First-principles data

| crystal | symmetry | system | method | remark | Hf-177 isotropic HFCC [MHz] | ¹⁷⁷Hf dipolar HFC A<sub>dip</sub> (A∥ = A<sub>iso</sub> + 2A_dip) [MHz] |
|---|---|---|---|---|---|---|
| orthorhombic HfO<sub>2</sub> (hafnia) | Pca2<sub>1</sub>, orthorhombic | Al–Ti complex (Al<sub>Hf</sub>–Ti<sub>Hf</sub>), charge 0, spin 1/2, about C1 symmetry, nucleus: Hf with 7 O at 2.06 to 2.32 Å, 3.54 Å from the atom with the most spin | PBEsol on HSE06 geometries | a lower, rearranged state exists; the electron may be partly the host's own; the isotropic part lacks core polarization | -4.90 | 0.34 |
| HfZrO4 | Pc | Sc on Hf's site next to Ta on Hf's site, polar orthorhombic phase, Hf and Zr in alternate (001) planes, charge +1, spin 1/2, about C1 symmetry, nucleus: Hf with 7 O at 2.04 to 2.25 Å, 2.25 Å from the atom with the most spin | PBEsol on HSE06 geometries | the isotropic part lacks core polarization | -11.8 | -0.31 |